Simulation summary

Calculations on HgZn₂SeTe₂ (space group #156) with Stillinger-Weber (force field) yield an elastic constant C44 of 19.31 GPa, a Poisson's ratio (Hill average) of 0.340, a longitudinal speed of sound in a polycrystal of 3.484 km/s, a transverse speed of sound in a polycrystal of 1.715 km/s and an elastic Debye temperature of 188.9 K.
With GGA-PBE, we obtain for the (0001) facet of ordered W₀.₇₅Mo₀.₂₅ (space group #166) (t_film = 5.5 Å) a surface energy of 3.4 J/m².